When a single Zr adatom at a close-packed step of fcc Co(100) is calculated with RPBE, the distance to the nearest Co atom at the step's foot is 2.53 Å, the Bader net atomic charge at the bottom of the step is 1.13 e and the magnitude of the Hirshfeld spin moment at the step's foot is 0.78 μ_B.